YPdSn [Pnma], r2SCAN structure, axes b < a < c by DFT-PBEsol -> resistivity–mean free path product for transport along a, constant-λ approximation 19.0 ×10⁻¹⁶ Ω m², b-axis ρ₀λ figure of merit in the constant-mean-free-path approximation 14.4 ×10⁻¹⁶ Ω m², c-axis ρ₀λ figure of merit in the constant-mean-free-path approximation 25.9 ×10⁻¹⁶ Ω m², product of bulk resistivity and electron mean free path ρ_0λ (constant λ, conductivity averaged over directions) 18.7 ×10⁻¹⁶ Ω m²
cleavage of the silicon–bromine bond by aqueous F⁻ on a halogen-etched silicon surface modeled as a SiH2(SiH3)–Br cluster, 3 additional explicit water molecules, 1 M etchant, associative mechanism by ωB97M-V/C-PCM//B3LYP-D4 (remark: this method missed its lab check) -> free energy of the pre-reaction complex with respect to the isolated reactants at 25 °C 34.3 kJ/mol, Gibbs free energy change for forming the intermediate adduct from the separated reactants at 25 °C -53.0 kJ/mol, ΔG of the product complex vs. separated reactants (25 °C) -64.2 kJ/mol
hexagonal La2O3, Y on the La site (Y_La), energetically preferred configuration in each charge state by DD-r²SCAN (remark: not checked against measurements) -> (−1/0) CTL above the VBM 5.67 eV, d(E_T − E_V)/dp, 0/-1 level 20 meV/GPa, pressure coefficient of the (0/-1) transition level relative to the conduction band, as depth below the CBM -17 meV/GPa
(10-10)-oriented AlN whose outermost Al atoms each carry one OH and whose outermost N atoms each carry one H by PBEsol ΔSCF on r²SCAN+rVV10 geometries (remark: its lab check passed, but had no case like this; the surface is metastable, as it has a lower form) -> nitrogen 1s ionisation energy (interior line, approx. 6 Å below the surface, relative to vacuum, calibrated against a single measured line) 401.87 eV
CuAl [C2/m], (001) surface, outer planes as cut: Al/Al/Cu2/AlCu at depths of 0.0/0.2/1.5/2.8 Å, axes: 12.1 × 4.1 × 6.9 Å by RPBE//rev-vdW-DF2 (remark: not checked against measurements) -> vacuum work function 4.04 eV
reaction SiH3Cl(g) + e⁻ → SiH3(g) + Cl⁻(g) by CCSD(T)//ωB97X-D3(BJ) (remark: not checked against measurements) -> thermodynamic energy threshold E_thr at 0 K 1.08 eV
amorphous indium gallium zinc oxide with an atomic ratio of In:Ga:Zn = 10:1:1, H atom (neighbours Ga at 1.59 Å (which has 3 O); nearest O at 2.79 and 2.79 Å) at an O vacancy holding one H (charge -1; as H on metal; the missing O was bonded to 2 In and 1 Ga; nearest metals Ga at 2.0 Å, In at 2.7 Å, In at 3.0 Å, In at 3.1 Å and In at 3.4 Å) by HSE06 on r²SCAN geometries (remark: such values missed their lab check, which had only other elements; a learned potential made the glass; it may ionize in a larger cell; metals trap two of the electrons, and in HSE06 such forms are almost never as stable as charge +1; includes a lasting rearrangement of the glass) -> ²H C_Q 0.069 MHz, asymmetry η_Q of the quadrupole coupling tensor 0.01
diamond cubic Si [Fd-3m], In on Si's site next to interstitial Li, charge 0, atom: Li with 9 Si at 2.49 to 2.77 Å and 1 In at 2.50 Å, part of the defect by PBEsol ΔSCF on r²SCAN geometries (remark: such values missed their lab check, which had only other elements; one k-point can split like atoms by about 0.3 eV) -> Li 1s core-level binding energy shift relative to interstitial Li in charge state +1 -0.44 eV